HfSiO4 (I41/amd), Se on O's site by DD-RSH-CAM → nearest-neighbour Se–Si distance, charge state +1 2.16 angstrom, off-center distance of the Se dopant, charge state +1 0.37 angstrom, nearest-neighbour Se–Si distance, charge state 0 2.08 angstrom, off-center distance of the Se dopant, charge state 0 0.39 angstrom, nearest-neighbour Se–Si distance, charge state -2 2.41 angstrom, off-center distance of the Se dopant, charge state -2 0.30 angstrom